Computed values

[r²SCAN+rVV10] CsVI3 [P63/mmc] (remark: doubtful: it includes the strain energy of another functional's geometry): formation enthalpy = -1.48 eV/atom
[PW91] ordered Al0.5Ga0.5P0.5Sb0.5 [Pm], superlattice, 2/2 stacking (remark: doubtful: it includes the strain energy of another functional's geometry): formation enthalpy = -0.29 eV/atom
[DFT-PBE] ordered K0.5Na0.5Ta0.5Nb0.5O3 [R3], superlattice, 1/1 stacking: formation enthalpy = -2.60 eV/atom
[DFT-PBE] Cu2InSb [Pmn21]: formation enthalpy = 0.05 eV/atom
[AM05] ordered TiTa0.5Nb0.5SiGe [Pmm2], superlattice, 2/2 stacking: formation enthalpy = -0.43 eV/atom
[SCAN] A15 Ta3Sn (remark: doubtful: it includes the strain energy of another functional's geometry): formation enthalpy = -0.09 eV/atom
[DFT-r2SCAN] Sc2ZrAs2S2 [Pmmm] (remark: doubtful: it includes the strain energy of another functional's geometry): formation enthalpy = -1.57 eV/atom
[r²SCAN+D3(BJ)] GeSSe [P3m1]: formation enthalpy = -0.25 eV/atom